Calculated properties

HF/Si(111):Cl, with each top-layer Si bonded to a single Cl, adsorbed as the whole molecule, 0.87 per square nanometre | rev-vdW-DF2//r2SCAN+rVV10 (remark: not checked against measurements) | ΔE$_{ads}$ (negative means binding) -0.13 eV
S diffusion along the Σ5(310)[001] STGB in fcc Cu | DFT-PBEsol (remark: the same calculation in r2SCAN missed its lab check) | activation energy for migration of the S–vacancy pair on Cu sites along [001] 0.62 eV | activation energy for migration of the S–vacancy pair on Cu sites along [1$\bar{3}$0] 0.83 eV | diffusion barrier of the S interstitial or interstitialcy along [001] 0.39 eV | diffusion barrier of the S interstitial or interstitialcy along [1$\bar{3}$0] 1.00 eV
hydrogenated amorphous silicon carbonitride (SiCN:H) with 39% H (modelled as Si36N22C28H54), reaction Si-N + HCl → Si-Cl + H-N of one molecule with one Si-N bond, at one 1.77 Å bond picked for a low transition state, with the attacked Si bonded to 1 H, 1 N and 2 C, and the leaving N to 1 H and 2 Si at angles of 114° and 121° to the bond | PBE0-D3(BJ) on r2SCAN+rVV10 geometries (remark: barely checked against measurements; the glass is a bond-switching model; probably about 0.2 eV too low, to judge by coupled cluster on molecules; the highest of 2 saddles; a higher saddle may lie on the way) | E$_{TS}$ (vs. free gas + empty glass) -0.15 eV | barrier height from the molecule's lowest-energy configuration adjacent to the bond 0.24 eV
gas-phase ionizing electron–CH$_2$FCF$_3$ collision yielding F + CF$_3$CH$_2$⁺ + 2e with the ion in a rearranged structure, parent molecule: 1,1,1,2-tetrafluoroethane | r2SCAN-D4//ωB97X-D3(BJ) | E$_{th}$ (thermochemical, 0 K) 13.56 eV